Task: estimate the DFT-r2SCAN result for P substituting for C (site 3 of 3) in Ti3V3C5N (P4/mmm) (1 in 20) (remark: doubtful).
Answer: mean dopant-site bond length (CN = 6) 2.269 angstrom

Q: What does DFT-r2SCAN give for GaAl4P4Sb (C2)?
A: The directionally averaged hole effective mass (harmonic mean) is 0.382 m_0.

Task: estimate the GAM result for the barium strontium aluminum oxide BaSrAl₄O₈ (P1, #1).
Answer: average high-frequency dielectric constant 2.858 and directionally averaged long-wavelength refractive index 1.691

Task: estimate the rev-vdW-DF2 result for boron monoselenide (R3̄m, #166).
Answer: median energy of optical transitions 5.760 eV

Task: estimate the MS2 result for a neutral As-on-B antisite (site 3 of 4) in B₃P₂As (Pmm2, #25) (periodic cell with 24 atoms).
Answer: theoretical largest spacing between adjacent energy levels near the Fermi level 0.406 eV and theoretical energy of the lowest unoccupied state relative to the highest occupied state 0.000 eV

Task: estimate the TM result for a two-dimensional structure of TaSeTe (P3m1, #156) (1-layer) (remark: doubtful: it includes the strain energy of another functional's geometry).
Answer: E_f -0.53 eV/atom

Q: What does DFT-r2SCAN give for O-site N (site 1 of 3) in magnesium lanthanum hafnium oxide MgLa₂HfO₆ (P2₁/c, #14) (1-in-24 replacement)?
A: The ΔE_sub is 5.56 eV.

Q: What does HSEsol give for HgZn₃S₂Se₂ (P3m1, #156)?
A: The theoretical largest spacing between adjacent energy levels near the Fermi level is 0.962 eV and the theoretical energy of the lowest unoccupied state relative to the highest occupied state is 0.962 eV.

Q: What does DFT-HSE06 give for a (100)-oriented slab of Mo-Ir compound MoIr₈ (approximately 8 Å thick, {110} in cubic notation, with palladium replacing the outermost iridium) (remark: doubtful)?
A: The electronic DOS in a window of about ±0.2 eV centered on the Fermi energy is 0.788 states/eV per atom.

Q: What does DFT-HSE06 give for a neutral Ag-site vacancy (site 3 of 3) in Ag-Cu-In compound Ag₃CuIn₈ (P422, #89) (24-site supercell, all Δμ = 0 relative to the elemental phases) (remark: doubtful: it includes the strain energy of another functional's geometry)?
A: The ΔEf is 0.45 eV.

Q: What does DFT-HSE06 give for Mg-site Co in chalcopyrite magnesium silicon diphosphide (I4̄2d, #122) (1-in-16 replacement)?
A: The a-axis length is 5.690 angstrom, the cell parameter along the c axis is 10.22 angstrom, the mean dopant-site bond length (CN = 4) is 2.409 angstrom and the relative change in volume per atom is -0.591 %.

Q: What does DFT-r2SCAN give for Ta substituting for Nb in NbMo7 (R-3m) (1 in 4)?
A: The ΔE_sub is -0.13 eV.

Task: estimate the PBEsol+D3 result for Cd-site Li in magnesium cadmium zinc oxide Mg₂CdZn₂O₅ (I4̄m2, #119) (1-in-5 replacement) (remark: doubtful: it includes the strain energy of another functional's geometry).
Answer: ΔE_sub -0.11 eV

Task: estimate the MACE-MPA-0 (machine-learned potential) result for a neutral interstitial H atom in Cr-Co-Ga compound CrCo₂Ga (P4/mmm, #123) (32-site supercell, all Δμ = 0 relative to the elemental phases).
Answer: ΔEf -0.17 eV

Q: What does DFT-PBEsol give for Sc5SbSe4 (Immm)?
A: The θD^el is 343.5 K.

Q: What does SevenNet-l3i5 (machine-learned potential) give for a neutral Sc-site vacancy (site 2 of 2) in barium scandium oxide Ba₄Sc₃O₁₀ (I4/mmm, #139) (34-site supercell, all Δμ = 0 relative to the elemental phases)?
A: The ΔEf is 13.21 eV.

Task: estimate the r2SCAN+D3(BJ)+SOC result for infinite-layer CaCuO₂.
Answer: electronic DOS in a window of about ±0.4 eV centered on the Fermi energy 0.172 states/eV per atom

Q: What does r2SCAN+SOC give for Sn6Sb2TeSe3 (P-1)?
A: The electronic DOS in a window of about ±0.4 eV centered on the Fermi energy is 0.450 states/eV per atom.

Task: estimate the DFT-r2SCAN result for the manganese germanide Mn₃Ge (R3̄m, #166).
Answer: stiffness matrix element C13 49.56 GPa, stiffness matrix element C33 257.4 GPa, stiffness matrix element C44 70.39 GPa, largest atomic spin magnetic moment 3.235 μ_B, polycrystalline Poisson's ratio ν (Hill average) 0.227 and isotropic aggregate VP 5.561 km/s
Experimentally, Mn3Ge (D0_19, P63/mmc) has an ordered moment of 2.4 μB (for Mn, 77 K, composition Mn3.4Ge).

Q: What does DFT-PBEsol give for the yttrium nickel palladium arsenide Y₄Ni₃PdAs₄ (Pmm2, #25) (remark: doubtful: the cell and its end members may not have kept one structure)?
A: The mixing energy relative to YPdAs and YNiAs in the Pnma structure is 21.89 meV per atom.

Q: What does DFT-HSE06 give for the (010) surface plane of cadmium zinc telluride Cd₂ZnTe₃ (Cc, #9) (20.2 Å thick)?
A: The ionization potential is 5.74 eV.

Task: estimate the vdW-DF-cx result for the (101̄0) surface plane of Ti-Ir-Co compound Ti₃IrCo₂ (P3̄m1, #164) (3.7 Å thick).
Answer: electron work function 3.43 eV

Q: What does DFT-r2SCAN give for Te-site Sb (next to 1 Be and 3 Zn) in beryllium mercury zinc telluride Be₂HgZnTe₄ (P3m1, #156) (1-in-16 replacement)?
A: The a-axis length is 4.193 angstrom, the cell parameter along the c axis is 14.18 angstrom, the mean dopant-site bond length (CN = 4) is 2.510 angstrom and the relative change in volume per atom is -0.522 %.

Task: estimate the DFT-r2SCAN result for Pd substituting for Be in BeTe (F-43m) (1 in 27).
Answer: largest atomic spin magnetic moment 0.586 μ_B